When monoclinic KIn2UCl8 (space group P2/m) is calculated with r²SCAN+rVV10, the mean electron effective mass is 5.10 electron masses.